intermetallic SrMg₅In₆, film with its surfaces parallel to the (010) planes, film thickness ca. 7 Å, Miller indices {110} in the underlying tetragonal lattice, Ga substitution at the outermost In positions | DFT-HSE06 | workfunction 3.8 eV